First-principles data

## Sr2CuPd3P4 [P-4m2, #115]
GGA-PBEsol results
density of states within about 0.2 eV of the Fermi energy: 0.345 states/eV per atom

## BaCuTeO6 [P312, #149]
r²SCAN results
density of states within about 0.2 eV of the Fermi energy: 0.520 states/eV per atom

## ZnNi5 [P-62m]
GGA-PBEsol results
density of states within about 0.2 eV of the Fermi energy: 1.501 states/eV per atom
spin polarisation near the Fermi level: -66.68 %
max. atomic spin moment ms: 0.402 μB
magnetocrystalline anisotropy energy E_MCA (positive favors an easy axis): 0.022 meV/atom
magneto-crystalline anisotropy energy (MAE) per volume (positive values favour an easy axis): 0.334 MJ/m³
orbital part of the moment on the most strongly magnetic element: 0.032 μB

## TiZrTaSe6 [P3m1, #156]
rVV10 results
density of states within about 0.2 eV of the Fermi energy: 0.424 states/eV per atom
isotropic shear modulus μ (Hill approximation): 24.18 GPa
Hill-averaged Young's modulus: 59.98 GPa
elastic constant C11: 108.6 GPa
elastic constant C12: 25.53 GPa
elastic constant C13: 14.44 GPa

## RhCo2Ir2Al5 [P4/mmm, #123], lattice parameters set to RhCo2Ni2Al5 values
HSE06 results
density of states within about 0.2 eV of the Fermi energy: 0.177 states/eV per atom
spin polarisation near the Fermi level: 14.61 %
max. atomic spin moment ms: 1.041 μB

## Pu2Rh2In [P4/mbm, #127], under +1.5% shear between [110] and [001]
HSE06 results
density of states within about 0.2 eV of the Fermi energy: 0.396 states/eV per atom
spin polarisation near the Fermi level: 10.79 %
max. atomic spin moment ms: 4.679 μB

## TaSn2S6 [R-3, #148], under +1.5% shear between [11-20] and [0001]
rVV10 results
density of states within about 0.2 eV of the Fermi energy: 0.256 states/eV per atom
energy difference ΔE with respect to the unstrained lattice: 0.151 meV/atom
shear stress: 0.135 GPa

## Mn2AlZn [P4/mmm, #123]
LDA results
density of states within about 0.2 eV of the Fermi energy: 0.642 states/eV per atom
average electron speed at the Fermi level: 2.788 10⁵ m/s
spin polarisation near the Fermi level: -54.45 %
max. atomic spin moment ms: 2.067 μB
magnetocrystalline anisotropy energy E_MCA (positive favors an easy axis): -0.049 meV/atom
magneto-crystalline anisotropy energy (MAE) per volume (positive values favour an easy axis): -0.652 MJ/m³

## Si4CGe3 [P3m1]
optB88-vdW results
density of states within about 0.2 eV of the Fermi energy: 0.124 states/eV per atom

## IrCo4NiGa2 [R-3m, #166]
OFR2 results
density of states within about 0.2 eV of the Fermi energy: 0.833 states/eV per atom
spin polarisation near the Fermi level: -48.88 %
max. atomic spin moment ms: 1.472 μB

## FeB-type MnB [Pnma, #62], +1.5% isotropic strain within the (010) plane
r2SCAN-L results
density of states within about 0.2 eV of the Fermi energy: 0.339 states/eV per atom
spin polarisation near the Fermi level: 17.29 %
max. atomic spin moment ms: 2.181 μB

## Nd2MnReSn2 [P-4m2, #115], at a pressure of 3 GPa
GGA-PBEsol results
remark: doubtful
density of states within about 0.2 eV of the Fermi energy: 2.422 states/eV per atom
spin polarisation near the Fermi level: 67.67 %
max. atomic spin moment ms: 3.095 μB

## YTiPd6 [Pmm2, #25]
mBEEF results
density of states within about 0.2 eV of the Fermi energy: 0.373 states/eV per atom

## PtNi3Ge2 [P-6m2]
vdW-DF results
density of states within about 0.2 eV of the Fermi energy: 0.628 states/eV per atom

## Hf2Zr3N4 [P-3m1], +3% biaxial strain in the (0001) plane
rSCAN results
remark: doubtful: the average over energy may be far from the value at the Fermi level itself, and can even change the other way
density of states within about 0.2 eV of the Fermi energy: 0.423 states/eV per atom

## Mn2CoSn [F-43m, #216]
LDA results
density of states within about 0.2 eV of the Fermi energy: 1.041 states/eV per atom
average electron speed at the Fermi level: 1.040 10⁵ m/s
spin polarisation near the Fermi level: 88.82 %
max. atomic spin moment ms: 2.627 μB